Computed values

r²SCAN run on Ti8ON3 (C2/m, no. 12) (remark: the crystal is unstable) finished: energy given off on taking up solid Cu = 0.42 eV per Cu atom
r²SCAN run on Y4TaN5 (I4, no. 79) finished: energy given off on taking up solid Cu = 0.00 eV per Cu atom, mass that the first step takes up as Cu = 0.0 %